- hexagonal Mg3Y3CuZnAl (space group P-6), Lu replacing Y (Lu_Y), sublattice concentration 1/9: r2SCAN meta-GGA ΔE_sub 0.2 eV
- monoclinic K2PtAs2 (space group C2/c), neutral Pt monovacancy (V_Pt), 30-site supercell: PBE0 computed widest DOS gap near the Fermi level EF 2.292 eV, computed energy gap between occupied and unoccupied states 2.292 eV
- tetragonal Ga3AlP2As2 (space group P-4m2), Zn replacing Al (Zn_Al), sublattice concentration 1/4: r2SCAN meta-GGA a-axis length 3.921 Å, lattice constant c 11.17 Å, ⟨dNN⟩ (dopant site, 4-fold coordination) 2.373 Å, change in cell volume per atom -0.291 %
- HfNi9Si2 (space group P4/mmm), neutral Hf vacancy, 48-atom cell: DFT (PBEsol) density of states N(E) averaged over approximately EF ± 0.4 eV 0.818 states/eV per atom
- cubic ZrAuCu4 (space group F-43m), neutral Cu monovacancy (V_Cu), 24-atom supercell, referenced to the pure elements: r2SCAN+SOC defect formation enthalpy ΔHf 1.0 eV
- monoclinic Ca2Cu2Sn(010) slab (space group C2/c), 11.2 Å slab: MACE-MPA-0 (machine-learned potential) surface energy per unit area 0.7 J/m2
- tetragonal YNpSb2 (space group P4/mmm): PET-OMat-S (machine-learned potential) ΔEf -0.7 eV/atom
- Cs2Cu2ZrTe4 (space group C222), Lu substituting for Zr, 1 in 4: r2SCAN meta-GGA a-axis length 6.334 Å, cell parameter along the b axis 15.38 Å, lattice constant c 6.340 Å, ⟨dNN⟩ (dopant site, 4-fold coordination) 2.820 Å, change in cell volume per atom 0.391 %
- VMnFeGa (space group F-43m): DFT (PBEsol) B0 235 GPa
- triclinic Pt2CuS4 (space group P-1): HSE12+SOC computed widest DOS gap near the Fermi level EF 1.333 eV, computed energy gap between occupied and unoccupied states 1.333 eV
- Ba2LaAg6 (space group P6/mmm): DFT (PBEsol) lowest zone-centre optic mode frequency (negative when imaginary) 49.96 cm^-1
- monoclinic SrMoO4 (space group C2/c), Te replacing Mo (Te_Mo), sublattice concentration 1/4: HSE06 hybrid DFT computed widest DOS gap near the Fermi level EF 5.254 eV, computed energy gap between occupied and unoccupied states 5.254 eV
- hexagonal Ti3Co2Au3 (space group P-62m): PET-OMat-S (machine-learned potential) lowest zone-centre optic mode frequency (negative when imaginary) 84.61 cm^-1
- monoclinic MnCo4Ni8(100) slab (space group C2/m), 7.8 Å slab: HSE06 hybrid DFT WF 4.1 eV
- orthorhombic TiNiAl2 (space group Cmcm): DFT-LDA density of states N(E) averaged over approximately EF ± 0.2 eV 0.597 states/eV per atom
- tetragonal CaAu2In2(100) slab (space group I4/mmm), 8.6 Å slab: HSE06 hybrid DFT computed band-gap energy 0.0 eV
- triclinic ordered GaP0.875As0.125 (space group P1), neutral Ga monovacancy (V_Ga) (site 2 of 8), 32-atom supercell, referenced to the pure elements: DFT (PBEsol) (remark: doubtful) defect formation enthalpy ΔHf 4.2 eV
- Hf5Zr3N8 (space group P2/m), C substituting for N (site 1 of 4), 6.25% C: LAK density of states N(E) averaged over approximately EF ± 0.4 eV 0.276 states/eV per atom
- rhombohedral Ti2NAs (space group R3m), neutral As monovacancy (V_As), 28-atom supercell, referenced to the pure elements: r2SCAN+SOC (remark: doubtful: it includes the strain energy of another functional's geometry) defect formation enthalpy ΔHf 2.2 eV
- triclinic GaAl6P3As4 (space group P-1), neutral P antisite on the As site (P_As) (next to 5 Al and 1 Ga), 28-atom supercell, referenced to the pure elements: MACE-MPA-0 (machine-learned potential) defect formation enthalpy ΔHf -0.2 eV
- orthorhombic Ba5Se2S2Te (space group Immm): MACE-MPA-0 (machine-learned potential) ΔEf -2.0 eV/atom
- trigonal Ba3TiFe2O9 (space group P-3m1): PBEsol+DMFT largest long-lived d-shell local moment in the paramagnetic state 3.864 μB, largest unscreened (instantaneous) d-shell local moment 4.015 μB
- Hf3ZrPd2 (space group P4mm), (110) surface, 6.9 Å film: DFT (PBEsol) WF 3.9 eV
- A15 Nb3Au, Zr replacing Au (Zr_Au), dopant: Zr, 25%: MGGAC density of states N(E) averaged over approximately EF ± 0.4 eV 1.040 states/eV per atom
- rock-salt MgSe (space group Fm-3m), Ti substituting for Mg, 1 in 16: DFT (PBEsol) (remark: doubtful: the moment doesn't fit the electron count, so bands are partly filled on this k-mesh) M_tot per cell 1.861 μB, largest on-site spin moment 1.372 μB
- tetragonal Fr2PtH4 (space group I4/mmm), neutral Pt monovacancy (V_Pt), 28-site supercell: r2SCAN meta-GGA computed widest DOS gap near the Fermi level EF 1.369 eV, computed energy gap between occupied and unoccupied states 1.096 eV
- BaCuBSe3 (space group C2/m), (001) surface, 14.1 Å film: HSE06 hybrid DFT computed band-gap energy 1.8 eV
- perovskite GdMnO3(001) slab, 10.6 Å slab: HSE12 (remark: not the ground state) magnetic moment per atom 2.2 μB/atom
- stannite Cu2HgSiTe4 (space group I-42m), Mo substituting for Cu, 1 in 8: PET-OMAD-S (machine-learned potential) ΔE_sub 3.0 eV
- trigonal Pu2O2S (space group P-3m1), neutral H interstitial (H_i), 30-site supercell: r2SCAN meta-GGA M_tot per cell 59 μB, largest on-site spin moment 4.888 μB
- monoclinic Ti3SiO8 (space group Cm), neutral O monovacancy (V_O) (site 3 of 8), 36-site supercell: r2SCAN meta-GGA M_tot per cell 2 μB, largest on-site spin moment 0.570 μB
- orthorhombic ScZnSn(010) slab (space group Pnma), 8.6 Å slab: DFT (PBEsol) density of states N(E) averaged over approximately EF ± 0.2 eV 0.663 states/eV per atom